Within PBE, rhombohedral PbCs4Cl6 (R-3c) (biaxially strained by -1.6% in the (11-20) plane) is found to have a strain along the (11-20) plane normal of 1.503 %. trigonal MoSiC2 (P3m1) (biaxially strained by +1.5% in the (11-20) plane) was studied in PBEsol, where its strain along the (11-20) plane normal equals -1.194 %. Within PBEsol, In2PSb (R3m) (-0.8% biaxial strain in the (11-20) plane) is found to have a strain along the (11-20) plane normal of 0.630 %. hexagonal Al3Zr2C4 (P63/mmc) (biaxially strained by -1% in the (11-20) plane) was studied in PBE, where its strain along the (11-20) plane normal equals 0.524 %. Within PBEsol, rhombohedral NiO (R-3m) (biaxially strained by +1% in the (11-20) plane) is found to have a strain along the (11-20) plane normal of -1.068 %. hexagonal Ru6LaDyC4 (P6/mmm) (biaxially strained by +1.2% in the (11-20) plane) was studied in PBE, where its strain along the (11-20) plane normal equals -0.809 %. δ′-NbN (P63/mmc) (-2% biaxial strain in the (11-20) plane) was studied in PBE, where its strain along the (11-20) plane normal equals 1.349 %. Within PBEsol, paraelectric NbLiO3 (biaxially strained by -1% in the (11-20) plane) is found to have a strain along the (11-20) plane normal of 0.616 %.